{"formula": "MgCp2 adsorbed on bare Pt(111)", "case": "coverage 0.94 per nm², intact", "xc": "r²SCAN+rVV10", "remark": "partly dissociated, with a bond stretched by over 18%", "d_min(Mg_ads-Pt_surf) [Å]": 2.63, "d_min(C_ads-Pt_surf) [Å]": 2.12, "largest Δd(Mg-C) on adsorption [Å]": 0.613, "largest change in C-C bond length on adsorption [Å]": 0.054, "largest Δd(C-H) on adsorption [Å]": 0.020}